DFT results

Crystal; Case; Functional; Remark; Result
bare (110) face of NiAl; "surface Ni atom (bonded to 6 Al and 4 Ni, and to Mo of the adsorbate; 0.1 Å below the adsorbate-free surface's top heavy atom; one of 2 alike) beside reacted Mo(CO)6 (split into C5MoO5 (on Al and Ni) and CO (on Ni)), coverage 1.08 per nm²"; PBEsol ΔSCF on r²SCAN+rVV10 geometries; "its lab check passed, but had no case like this; other products may be lower"; "core-level Ni 2p3/2 binding energy (from the Fermi level, calibrated to one measured line) 852.58 eV; core-level Ni 2p3/2 binding-energy shift (relative to the substrate's own line) -0.29 eV"
bare, unpassivated NiSi(010) (space group No. 62, Pnma setting, b shortest); "surface Ni atom (bonded to 4 Si, and to C and Zn of the adsorbate; 0.2 Å above the adsorbate-free surface's top heavy atom) beside reacted ZnEt2 (split into C2H5Zn (on Ni and Si) and C2H5 (on Si)), coverage 0.44 per nm²"; r²SCAN ΔSCF on r²SCAN+rVV10 geometries; "its lab check passed, but had no case like this; the thin slab distorts; the surface is metastable, as it has a lower form; its calibration, in a metal, may not carry over; other products may be lower"; core-level Ni 2p3/2 binding energy (from the Fermi level, calibrated to one measured line) 852.92 eV